Calculated properties

formula; case; functional; remark; result
Si-terminated NbSi₂(101̄2) slab with adsorbed cyclo[CH(Si)CHCHCHCH]; -; r²SCAN+rVV10//rev-vdW-DF2; the same calculation in rev-vdW-DF2 missed its lab check; formation energy E_f with respect to gaseous SiH₄, CH₄ and H₂ 5.31 eV
adsorbed CCHCHCHCO on Ni(111); -; RPBE//rev-vdW-DF2; the same calculation in rev-vdW-DF2 missed its lab check; formation energy E_f with respect to gaseous CH₄, H₂O and H₂ 7.89 eV
interstitial O in non-crystalline In-Zn oxide of metal ratio In:Zn = 5:1; at a site where it rests at charge 0 as a peroxide ion, with O bonded to Zn at 1.98 Å, Zn at 2.05 Å, In at 2.22 Å, and O bonded to Zn at 2.01 Å, In at 2.42 Å, In at 2.44 Å, Fermi level at the conduction band minimum, against ½O2; HSE06 (relaxed in HSE06); "a learned potential made the glass; not checked against measurements, and a related check on crystals missed; one site in one model; includes a lasting rearrangement of the glass"; defect formation energy E^f[X^q] for q = -2 -0.26 eV
interstitial Cl in amorphous In-Zn oxide (In:Zn = 2:1); mean over sites, Fermi level at the conduction band minimum, against ½Cl2; HISS; "a learned potential made the glass; not checked against measurements"; defect formation energy E^f[X^q] for q = -1 -0.99 eV
Ti(NH₂)Br₄ adsorbed on the N/Ti-terminated TiN(100) surface; -; rev-vdW-DF2; this method missed its lab check; formation energy w.r.t. Ti(s) + HBr(g) + NH₃(g) + H₂(g) -8.96 eV
adsorbed Rh(C₂H₄)(PF₃)₂ on Rh(111); -; optB88-vdW//rev-vdW-DF2; the same calculation in rev-vdW-DF2 missed its lab check; ΔE_f (vs. Rh(s), CH₄(g), HF(g), PH₃(g), H₂(g)) -4.01 eV
Al(C2H5) adsorbed on Al-terminated θ-CuAl2(001); -; RPBE//rev-vdW-DF2; the same calculation in rev-vdW-DF2 missed its lab check; E_form (ref. Al(s), CH₄(g), H₂(g)) 1.56 eV
adsorbed CH₃CH₂CO on Co(0001); -; optB88-vdW//rev-vdW-DF2; the same calculation in rev-vdW-DF2 missed its lab check; formation energy E_f with respect to gaseous CH₄, H₂O and H₂ 2.23 eV
Al-terminated RuAl(100) slab with adsorbed cyclo[C(CHC)CCHCHCH]; -; rev-vdW-DF2; this method missed its lab check; formation energy referenced to gas-phase CH₄ and H₂ 8.80 eV
cyclo[C(CH₃)(SiH)CHCHCHCH]/PtSi(011), Si-terminated (axes b < a < c); -; optB88-vdW//rev-vdW-DF2; the same calculation in rev-vdW-DF2 missed its lab check; formation energy E_f with respect to gaseous CH₄, SiH₄ and H₂ 4.79 eV
CH₃C/β-Mo₂N(001) (mixed Mo/N termination); -; RPBE//rev-vdW-DF2; the same calculation in rev-vdW-DF2 missed its lab check; formation energy referenced to gas-phase CH₄ and H₂ 1.80 eV
F interstitial in 2:1:3 (In:Ga:Zn) amorphous In-Ga-Zn oxide; at a site where it rests at charge -1 as a fluoride ion, with F bonded to Zn at 1.99 Å, Zn at 2.00 Å, Zn at 2.34 Å, Zn at 2.36 Å, Fermi level at the conduction band minimum, against ½F2; HSE06 hybrid DFT; "a learned potential made the glass; not checked against measurements; one site in one model; includes a lasting rearrangement of the glass"; defect formation energy E^f[X^q] for q = -1 -2.73 eV
substitutional N at the O site in amorphous InGaZnO₄; O site with initial bond lengths O–Ga 1.88 and 1.96 Å, O–Zn 2.08 Å, O–In 2.28 Å, Fermi level at the CBM, chemical potentials from ½N₂ and ½O₂; r2SCAN meta-GGA; "a learned potential made the glass; not checked against measurements, and a related check on crystals missed; one site in one model"; "defect formation energy E^f[X^q] for q = +1 5.14 eV; defect formation energy E^f[X^q] for q = -1 4.01 eV"
CH3C(O)CHC(CH2)O adsorbed on Si-terminated IrSi(011) (axes b < a < c); -; rev-vdW-DF2; this method missed its lab check; formation energy E_f with respect to gaseous CH₄, H₂O and H₂ 3.51 eV
interstitial O in non-crystalline In-Zn oxide of metal ratio In:Zn = 1:5; at a site where it rests at charge 0 as a peroxide ion, with O bonded to Zn at 2.05 Å, In at 2.39 Å, and O bonded to Zn at 2.03 Å, Zn at 2.22 Å, Fermi level at the conduction band minimum, against ½O2; HSE06 (relaxed in HSE06); "a learned potential made the glass; not checked against measurements, and a related check on crystals missed; one site in one model"; "defect formation energy E^f[X^q] for q = 0 0.42 eV; defect formation energy E^f[X^q] for q = -1 0.53 eV; defect formation energy E^f[X^q] for q = -2 -0.42 eV"
MoO adsorbed on the Si-terminated (101̄1) surface of hexagonal MoSi₂; -; optB88-vdW//rev-vdW-DF2; the same calculation in rev-vdW-DF2 missed its lab check; E_form (ref. Mo(s), H₂O(g), H₂(g)) -0.61 eV